DFT results

Calculations on a neutral Ni vacancy in La2NiZnO6 (C2/m) (40-atom cell) with HSE06 (remark: doubtful: a hybrid seldom loses a moment, so this one has probably kept a false state from its start) yield a computed largest energy gap near the Fermi level of 0.635 eV, a computed ε(lowest unoccupied) − ε(highest occupied) of 0.000 eV, a total spin moment ms of the cell of 0.000 μB and a maximum atom-resolved spin moment of 0.533 μB.
With HSE06, we obtain for Ga substituting for Zn (site 4 of 4) in Cd3Zn4Te7 (R3m) (25% Ga) (remark: doubtful) a computed largest energy gap near the Fermi level of 0.206 eV.
With HSE06, we obtain for neutral Mg on the Zn site (site 1 of 3) in MgZn3S2Te2 (Pm, #6) (32-atom supercell) a computed largest energy gap near the Fermi level of 1.734 eV and a computed ε(lowest unoccupied) − ε(highest occupied) of 1.734 eV.
With HISS, we obtain for CdSnSiO5 (C2/c, #15) a computed largest energy gap near the Fermi level of 5.389 eV and a computed ε(lowest unoccupied) − ε(highest occupied) of 5.389 eV.